Task: estimate the r2SCAN result for orthorhombic GaCuLa (space group Pnma, no. 62).
Answer: bare conduction-electron plasma energy E<sub>p</sub> 3.22 eV, minimum unscreened plasma energy over polarizations 2.83 eV, lowest bulk plasmon energy 12.77 eV, negative of the ratio of the real to the imaginary part of the permittivity at 633 nm 0.00, solar absorptance of an opaque sample 42 % and visible transmittance T<sub>vis</sub> at a film thickness of 10 nm 21 %

Q: What does r2SCAN give for trigonal Ti<sub>3</sub>HfC<sub>2</sub>S<sub>2</sub> (space group P3m1, no. 156)?
A: The bare conduction-electron plasma energy E<sub>p</sub> is 2.67 eV, the minimum unscreened plasma energy over polarizations is 2.18 eV, the lowest bulk plasmon energy is 9.29 eV, the solar absorptance of an opaque sample is 48 %, the visible transmittance T<sub>vis</sub> at a film thickness of 10 nm is 38 % and the hyperbolic spectral bandwidth Δ(ħω) is 0.00 eV.

Task: estimate the r2SCAN result for orthorhombic Nb<sub>4</sub>GeC<sub>2</sub> (space group Cmcm, no. 63).
Answer: bare conduction-electron plasma energy E<sub>p</sub> 3.23 eV, minimum unscreened plasma energy over polarizations 2.86 eV, lowest bulk plasmon energy 21.39 eV, negative of the ratio of the real to the imaginary part of the permittivity at 633 nm 0.03, solar absorptance of an opaque sample 41 % and visible transmittance T<sub>vis</sub> at a film thickness of 10 nm 20 %

Task: estimate the r2SCAN result for Sr3Pt2Ga4 (space group C2/m).
Answer: bare conduction-electron plasma energy E<sub>p</sub> 4.25 eV, minimum unscreened plasma energy over polarizations 3.09 eV, lowest bulk plasmon energy 11.44 eV, negative of the ratio of the real to the imaginary part of the permittivity at 633 nm 0.99, solar absorptance of an opaque sample 38 % and visible transmittance T<sub>vis</sub> at a film thickness of 10 nm 43 %

Task: estimate the r2SCAN+rVV10 result for orthorhombic Zr<sub>4</sub>BiTe<sub>3</sub> (space group Pmmn, no. 59).
Answer: bare conduction-electron plasma energy E<sub>p</sub> 2.37 eV, minimum unscreened plasma energy over polarizations 1.96 eV, lowest bulk plasmon energy 17.42 eV, solar absorptance of an opaque sample 52 %, visible transmittance T<sub>vis</sub> at a film thickness of 10 nm 27 % and hyperbolic spectral bandwidth Δ(ħω) 0.00 eV

Task: estimate the r2SCAN result for NaAuIn2 (space group Cmcm).
Answer: bare conduction-electron plasma energy E<sub>p</sub> 4.93 eV, minimum unscreened plasma energy over polarizations 3.82 eV, lowest bulk plasmon energy 10.96 eV, negative of the ratio of the real to the imaginary part of the permittivity at 633 nm 0.45, solar absorptance of an opaque sample 34 % and visible transmittance T<sub>vis</sub> at a film thickness of 10 nm 23 %

Q: What does r2SCAN give for tetragonal Zn<sub>4</sub>AuCa<sub>5</sub> (space group P4/mmm, no. 123)?
A: The bare conduction-electron plasma energy E<sub>p</sub> is 5.80 eV, the minimum unscreened plasma energy over polarizations is 5.54 eV, the lowest bulk plasmon energy is 11.53 eV, the negative of the ratio of the real to the imaginary part of the permittivity at 633 nm is 0.88, the solar absorptance of an opaque sample is 29 % and the visible transmittance T<sub>vis</sub> at a film thickness of 10 nm is 46 %.

Q: What does r2SCAN+rVV10 give for monoclinic BiY<sub>4</sub>PSe<sub>2</sub> (space group P2/m, no. 10)?
A: The bare conduction-electron plasma energy E<sub>p</sub> is 3.94 eV, the minimum unscreened plasma energy over polarizations is 3.30 eV, the lowest bulk plasmon energy is 1.54 eV, the optical transparency window width ΔE above the plasmon is 0.00 eV, the solar absorptance of an opaque sample is 60 % and the visible transmittance T<sub>vis</sub> at a film thickness of 10 nm is 55 %.

Q: What does r2SCAN give for hexagonal CuPdCa<sub>2</sub>Sb<sub>2</sub> (space group P-6m2, no. 187)?
A: The bare conduction-electron plasma energy E<sub>p</sub> is 3.71 eV, the minimum unscreened plasma energy over polarizations is 0.64 eV, the lowest bulk plasmon energy is 1.36 eV, the optical transparency window width ΔE above the plasmon is 0.00 eV, the solar absorptance of an opaque sample is 55 % and the visible transmittance T<sub>vis</sub> at a film thickness of 10 nm is 35 %.

Task: estimate the r2SCAN result for tetragonal MgY<sub>2</sub>La (space group P4/mmm, no. 123).
Answer: bare conduction-electron plasma energy E<sub>p</sub> 3.07 eV, minimum unscreened plasma energy over polarizations 1.17 eV, lowest bulk plasmon energy 10.77 eV, negative of the ratio of the real to the imaginary part of the permittivity at 633 nm 0.00, solar absorptance of an opaque sample 41 % and visible transmittance T<sub>vis</sub> at a film thickness of 10 nm 22 %

Task: estimate the r2SCAN result for tetragonal Au<sub>3</sub>IrHf<sub>2</sub> (space group P4mm, no. 99).
Answer: bare conduction-electron plasma energy E<sub>p</sub> 3.57 eV, minimum unscreened plasma energy over polarizations 2.31 eV, lowest bulk plasmon energy 12.27 eV, solar absorptance of an opaque sample 53 %, visible transmittance T<sub>vis</sub> at a film thickness of 10 nm 25 % and hyperbolic spectral bandwidth Δ(ħω) 0.00 eV

Q: What does r2SCAN give for orthorhombic GaAuPd<sub>4</sub> (space group Cmmm, no. 65)?
A: The bare conduction-electron plasma energy E<sub>p</sub> is 5.05 eV, the minimum unscreened plasma energy over polarizations is 3.82 eV, the negative of the ratio of the real to the imaginary part of the permittivity at 633 nm is 0.61, the solar absorptance of an opaque sample is 34 %, the visible transmittance T<sub>vis</sub> at a film thickness of 10 nm is 30 % and the hyperbolic spectral bandwidth Δ(ħω) is 0.00 eV.